MACE-MPA-0 (machine-learned potential) gives Au₃PtSr₂ (R3̄m, rhombohedral) (remark: without LO-TO splitting) a highest phonon wavenumber at q = 0 (without LO–TO splitting) of 147 cm⁻¹.

r2SCAN gives AsBaBi (P2₁/m, monoclinic) (keeping the BaSbAs lattice) (remark: doubtful) a DOS within ~0.2 eV of E_F of 0.321 states/eV per atom.